Computed values

r²SCAN gives the (110) surface of TaPtZn2 (space group P4mm) (4.0 Å film) a surface energy of 1.81 J m⁻².

PBEsol predicts that the (10-11) surface of GdGa2 (space group P6/mmm) (10.8 Å film) has a surface energy of 1.12 J m⁻².

r²SCAN+SOC predicts that the (0001) Au$_{2}$CuZn$_{4}$ surface (space group R-3m, #166) (20.4 Å thick film) has a surface energy of 0.92 J m⁻².

CHGNet 0.3.0 (machine-learned potential) gives the (10-10) CoV surface (space group P6$_{3}$/mmc, #194) (8.1 Å thick film) a surface energy of 1.90 J m⁻².

r²SCAN+rVV10 predicts that the (110) TiMoN surface (space group I4$_{1}$md, #109) (7.4 Å thick film) (remark: doubtful: it includes the strain energy of another functional's geometry) has a surface energy of 3.19 J m⁻².

PBEsol gives the (11-20) surface of Y2RhZn6 (space group P-3m1) (5.6 Å film) a surface energy of 1.39 J m⁻².

revTPSS predicts that the (11-20) ordered GeS$_{0.5}$Te$_{0.5}$ surface (space group R3m, #160) (8.0 Å thick film) (remark: doubtful: it includes the strain energy of another functional's geometry) has a surface energy of 0.20 J m⁻².

r²SCAN predicts that the (101) surface of Co3Si (space group I4/mcm) (6.0 Å film) has a surface energy of 1.81 J m⁻².

r²SCAN gives the (110) YTaIr$_{2}$Sb$_{2}$ surface (space group Pmn2$_{1}$, #31) (12.0 Å thick film) a surface energy of 1.85 J m⁻².

r²SCAN predicts that the (0001) Pt$_{2}$NiCu$_{9}$ surface (space group P-3m1, #164) (6.3 Å thick film) has a surface energy of 1.55 J m⁻².

EAM (force field) gives the (100) surface of Cu8Al (space group I4/mmm) (7.6 Å film) a surface energy of 1.50 J m⁻².

SOGGA predicts that the (001) InAu$_{2}$SnBi surface (space group C2/m, #12) (8.1 Å thick film) (remark: doubtful: this method may have relaxed the cell to another structure than the given one) has a surface energy of 0.49 J m⁻².

PET-OMAD-S (machine-learned potential) gives the (001) TaNbN surface (space group P2$_{1}$/m, #11) (10.8 Å thick film) a surface energy of 2.70 J m⁻².

PET-MAD-S 1.6 (machine-learned potential) gives the (110) L21 TiRu$_{2}$Si surface (6.3 Å thick film) a surface energy of 2.77 J m⁻².

WC predicts that the (110) LaCu$_{2}$F$_{6}$ surface (space group C2/m, #12) (3.7 Å thick film) (remark: doubtful: it includes the strain energy of another functional's geometry) has a surface energy of 0.33 J m⁻².

r²SCAN predicts that the (010) Ca$_{2}$Ni$_{2}$Ge surface (space group C2/c, #15) (11.0 Å thick film) has a surface energy of 1.09 J m⁻².